clean NiSi(010) slab (Miller indices referred to the Pnma cell with b shortest), surface Ni atom (bonded to 5 Si, and to Cl and Ti of the adsorbate; 0.3 Å above the adsorbate-free surface's top heavy atom) beside reacted TiCl4 (split into Cl3Ti (on Ni and Si) and Cl (on Si)), coverage 0.89 per nm²; r²SCAN+rVV10 (remark: the thin slab distorts; the surface is metastable, as it has a lower form; other products may be lower); shortest bond length Ni-Si 2.26 Å; longest bond length Ni-Si 2.59 Å; bond length Ni-Cl (to the adsorbate) 2.30 Å; bond length Ni-Ti (to the adsorbate) 2.70 Å